Calculations on MnBO3 [C2/c] with r2SCAN+U yield a ΔE<sub>f</sub> of -2.35 eV per atom. Calculations on InBa<sub>3</sub>N [Pm-3m, #221] with r2SCAN+rVV10 yield a ΔE<sub>f</sub> of -0.55 eV per atom. Calculations on KTcF6 [R-3m] with r2SCAN meta-GGA yield a ΔE<sub>f</sub> of -2.59 eV per atom. Calculations on Er₂CuCl₇ [C2, no. 5] with vdW-DF3-opt2 yield a ΔE<sub>f</sub> of -2.04 eV per atom. Calculations on Al<sub>4</sub>TeS<sub>5</sub> [Imm2, #44] with HSEsol yield a ΔE<sub>f</sub> of -1.09 eV per atom. Calculations on RhH2 [Pnnm] with r2SCAN meta-GGA yield a ΔE<sub>f</sub> of 0.04 eV per atom. Calculations on PtCaF<sub>6</sub> [R-3, #148] with DFT (PBE) yield a ΔE<sub>f</sub> of -2.37 eV per atom. With r2SCAN+rVV10, we obtain for TlAlSiTe4 [I222] a ΔE<sub>f</sub> of -0.35 eV per atom.